Calculated properties

Q: What does AM05 give for KSrCO3F [P-6m2] (-3% biaxial strain in the (0001) plane, other dimensions held)?
A: The E(ε) − E(0) is 13.03 meV per atom and the mean in-plane stress σ∥ (positive = tensile) is -4.280 GPa.

Q: What does rSCAN give for TiSiC2 [No. 160] (-0.5% axial strain in the [0001] direction)?
A: The E(ε) − E(0) is 0.349 meV per atom and the axial stress under uniaxial loading (tensile positive) is -1.764 GPa.

Q: What does r²SCAN give for BaCuAs2 [No. 63] ((001)-plane biaxial strain: -1.5%, cell clamped out of plane) (remark: doubtful)?
A: The E(ε) − E(0) is 4.862 meV per atom.

Task: estimate the r²SCAN result for AgAlO2 [No. 194] (-0.75% (11-20) biaxial strain).
Answer: E(ε) − E(0) 1.735 meV per atom and mean in-plane stress σ∥ (positive = tensile) -3.418 GPa